| compound | space group | theory | result |
|---|---|---|---|
| monoclinic KYCuS3 | P2_1/m | r²SCAN+rVV10 | centroid of the occupied S 3p PDOS (E_F = 0) -2.10 eV |
| orthorhombic Y4SnSe2S | Imma | r²SCAN+rVV10 | centroid of the occupied Se 4p PDOS (E_F = 0) -4.91 eV; sulfur 3p occupation number per atom 4.7; centroid of the occupied S 3p PDOS (E_F = 0) -5.24 eV |
| tetragonal LaAs2 | I4_1/amd | DFT-r2SCAN | centroid of the occupied As 4p PDOS (E_F = 0) -3.02 eV |
| Y3InC | Pm-3m | DFT-r2SCAN | centroid of the occupied C 2p PDOS (E_F = 0) -1.93 eV |
| tetragonal YZrAs2 | P4/mmm | DFT-r2SCAN | centroid of the occupied As 4p PDOS (E_F = 0) -3.48 eV |
| ThCo2SiC | Cmcm | DFT-r2SCAN | centroid of the occupied Si 3p PDOS (E_F = 0) -3.65 eV; carbon 2p occupation number per atom 3.1; centroid of the occupied C 2p PDOS (E_F = 0) -3.98 eV |
| Cs2U2TiS6 | C2/m | r²SCAN+rVV10 | centroid of the occupied Ti 3d PDOS (E_F = 0) -2.48 eV; sulfur 3p occupation number per atom 4.7; centroid of the occupied S 3p PDOS (E_F = 0) -3.56 eV |
| monoclinic CsBiCuTe3 | P2_1/m | r²SCAN+rVV10 | centroid of the occupied Cu 3d PDOS (E_F = 0) -2.44 eV; tellurium 5s occupation number per atom 1.8; centroid of the occupied Te 5s PDOS (E_F = 0) -10.52 eV; tellurium 5p occupation number per atom 4.6; centroid of the occupied Te 5p PDOS (E_F = 0) -1.93 eV |
| tetragonal Ag2ZnAlSe4 | I-4 | r²SCAN+rVV10 | centroid of the occupied Se 4p PDOS (E_F = 0) -2.62 eV |
| monoclinic La5Se5S2 | C2/m | r²SCAN+rVV10 | centroid of the occupied S 3p PDOS (E_F = 0) -3.95 eV |
| rhombohedral Cu3AmTe3 | R-3 | DFT-r2SCAN | centroid of the occupied Te 5s PDOS (E_F = 0) -11.58 eV; tellurium 5p occupation number per atom 4.6; centroid of the occupied Te 5p PDOS (E_F = 0) -3.20 eV |
| Sn6Sb2AsTe3 | C2/m | r²SCAN+rVV10 | centroid of the occupied Te 5s PDOS (E_F = 0) -11.45 eV; tellurium 5p occupation number per atom 4.2; centroid of the occupied Te 5p PDOS (E_F = 0) -3.04 eV |
| rhombohedral Rb4LiPa3Te8 | R-3m | r²SCAN+rVV10 | centroid of the occupied Te 5s PDOS (E_F = 0) -11.12 eV; tellurium 5p occupation number per atom 4.7; centroid of the occupied Te 5p PDOS (E_F = 0) -2.77 eV |
| monoclinic Ta2MoSeS5 | Cm | r²SCAN+rVV10 | centroid of the occupied S 3p PDOS (E_F = 0) -3.26 eV |
| Y4SbSe3 | I4/mmm | r²SCAN+rVV10 | centroid of the occupied Se 4p PDOS (E_F = 0) -5.15 eV |
| trigonal La3Ni2Rh2As4 | P-3m1 | DFT-r2SCAN | centroid of the occupied Rh 4d PDOS (E_F = 0) -2.64 eV; arsenic 4s occupation number per atom 1.5; centroid of the occupied As 4s PDOS (E_F = 0) -11.32 eV; arsenic 4p occupation number per atom 3.7; centroid of the occupied As 4p PDOS (E_F = 0) -3.57 eV |
| tetragonal SnBi2As3 | I4/mmm | r²SCAN+rVV10 | centroid of the occupied Bi 6p PDOS (E_F = 0) -3.86 eV; arsenic 4s occupation number per atom 1.7; centroid of the occupied As 4s PDOS (E_F = 0) -10.66 eV; arsenic 4p occupation number per atom 3.6; centroid of the occupied As 4p PDOS (E_F = 0) -2.93 eV |
| rhombohedral La8GeBi3Te4 | R-3m | r²SCAN+rVV10 | centroid of the occupied Te 5s PDOS (E_F = 0) -12.01 eV; tellurium 5p occupation number per atom 4.4; centroid of the occupied Te 5p PDOS (E_F = 0) -3.77 eV |
| orthorhombic LaMn2GeC | Cmcm | DFT-r2SCAN | centroid of the occupied Ge 4s PDOS (E_F = 0) -8.96 eV; germanium 4p occupation number per atom 3.3; centroid of the occupied Ge 4p PDOS (E_F = 0) -2.86 eV; carbon 2p occupation number per atom 3.4; centroid of the occupied C 2p PDOS (E_F = 0) -2.38 eV |
| orthorhombic SmRu2CP | Cmcm | DFT-r2SCAN | centroid of the occupied P 3p PDOS (E_F = 0) -5.01 eV |
| monoclinic PtGeTe4 | C2/m | r²SCAN+rVV10 | centroid of the occupied Te 5s PDOS (E_F = 0) -11.66 eV; tellurium 5p occupation number per atom 4.1; centroid of the occupied Te 5p PDOS (E_F = 0) -3.44 eV |
| Cu2InGeTe4 | I-42m | r²SCAN+rVV10 | centroid of the occupied Ge 4s PDOS (E_F = 0) -8.49 eV; germanium 4p occupation number per atom 2.2; tellurium 5s occupation number per atom 1.8; centroid of the occupied Te 5s PDOS (E_F = 0) -12.09 eV; tellurium 5p occupation number per atom 4.4; centroid of the occupied Te 5p PDOS (E_F = 0) -3.65 eV |
| Y6Sb2As3Te | C2/m | r²SCAN+rVV10 | centroid of the occupied As 4s PDOS (E_F = 0) -11.11 eV; arsenic 4p occupation number per atom 4.0; centroid of the occupied As 4p PDOS (E_F = 0) -3.03 eV; tellurium 5s occupation number per atom 1.6; centroid of the occupied Te 5s PDOS (E_F = 0) -12.40 eV; tellurium 5p occupation number per atom 4.6 |
| trigonal Pu3ICl7 | P3m1 | r²SCAN+rVV10 | centroid of the occupied Cl 3p PDOS (E_F = 0) -4.84 eV |
| monoclinic U3Ta2NbC6 | C2/m | DFT-r2SCAN | centroid of the occupied C 2p PDOS (E_F = 0) -3.32 eV |
| ScTiTe4 | P2/m | r²SCAN+rVV10 | centroid of the occupied Te 5p PDOS (E_F = 0) -2.15 eV |
| YbZn2As2 | P-3m1 | DFT-r2SCAN | centroid of the occupied As 4s PDOS (E_F = 0) -12.08 eV; arsenic 4p occupation number per atom 4.4; centroid of the occupied As 4p PDOS (E_F = 0) -3.84 eV |
| monoclinic Li2Cu2PuSe4 | C2/m | DFT-r2SCAN | centroid of the occupied Se 4p PDOS (E_F = 0) -3.05 eV |
| monoclinic Y6NiSe3S2 | C2/m | DFT-r2SCAN | centroid of the occupied S 3p PDOS (E_F = 0) -5.09 eV |
| EuNi5P3 | Cmcm | DFT-r2SCAN | centroid of the occupied P 3p PDOS (E_F = 0) -5.16 eV |
| LaBi3 | Cmcm | r²SCAN+rVV10 | centroid of the occupied Bi 6p PDOS (E_F = 0) -2.59 eV |
| YCo6As4 | P-6m2 | DFT-r2SCAN | centroid of the occupied As 4p PDOS (E_F = 0) -4.96 eV |